Calculated properties

Within GLLB-SC, MgCdZn2O4 in Pm is found to have a calculated band gap of 2.44 eV. tetragonal HfTiC₂ in P4/mmm, tetragonal was studied in r²SCAN, where its volume equals 11.4 Å³ per atom.